First-principles data

As2 C1 Sc4 (I4/mmm) by PBEsol => volume 18.2 Å³ per atom